Calculated properties

| crystal | symmetry | case | functional | remark | result |
|---|---|---|---|---|---|
| amorphous In-Ga-Zn oxide (In:Ga:Zn = 2:3:1) | - | O vacancy (charge +1; the missing O was bonded to 1 In and 2 Ga; nearest metals Ga at 1.8 Å, In at 1.9 Å, Ga at 2.8 Å, Ga at 3.2 Å and Ga at 3.6 Å) | HSE | not checked against measurements; a learned potential made the glass | energy above the average of the two neighbouring charge states (positive values indicate a form that is never stable) 0.51 eV |
| a-InGaZnO4 model prepared by cooling at 270 K/ps | - | 10 O atoms (those within 4 Å of the defect) at interstitial H (charge -1; as H on metal; nearest metals Ga at 1.6 Å, Ga at 2.2 Å, In at 2.2 Å, Ga at 2.8 Å and Zn at 3.0 Å) | r²SCAN | not checked against measurements; a learned potential made the glass; usually not the lowest form at this charge; without the cell's charged background, about 0.2 eV higher per unit of positive charge | mean O 1s ΔBE (initial state, same atoms, defective minus defect-free) -0.14 eV |
| isolated neutral Rh–Hg atom pair | - | lowest electronic state found, relative to the separated-atom limit | scalar-relativistic MP2 | not checked against measurements | interaction energy at a separation of 1.5 Å 33.11 eV; interaction energy at a separation of 1.6 Å 21.02 eV; interaction energy at a separation of 1.8 Å 8.043 eV; interaction energy at a separation of 2 Å 2.425 eV; interaction energy at a separation of 2.2 Å 0.066 eV; interaction energy at a separation of 2.4 Å -0.663 eV |
| β-Ga2O3 | C2/m | Mg on Ga's site next to interstitial H, charge +1, spin 1/2, on the Ga site with 6 O at a mean 2.00 Å, about C1 symmetry, nucleus: O with 2 Ga at 1.82 Å and 1 Mg at 1.97 Å, 2.83 Å from the atom with the most spin | HSE | - | p-orbital spin population in the atom's PAW sphere 0.028 electrons |